DFT results

ZnSnO3 [C2/m], (100) surface, 12.6 Å film by PBE => surface energy 0.59 J m⁻²
ordered W$_{0.5}$Mo$_{0.5}$Te$_2$ [Cm, #8], atomically thin sheet, 3L by LDA (remark: doubtful) => conduction band minimum below the vacuum level 4.16 eV
ordered Zr$_{0.5}$Ti$_{0.5}$Te$_{0.5}$Se$_{1.5}$, atomically thin sheet by PBE => nearest-neighbor distance averaged over all atoms 2.634 angstrom, thickness between the outermost atoms 3.377 angstrom, unit-cell edge length a 3.713 angstrom, length of lattice vector b 6.467 angstrom, average bond length from Se to its 3 closest atoms 2.635 angstrom, average bond length from Te to its 3 closest atoms 2.860 angstrom
Si$_4$GeC$_3$ [P$\bar{4}$3m, #215] by PBE (remark: doubtful: it includes the strain energy of another functional's geometry) => E$_f$ 0.21 eV per atom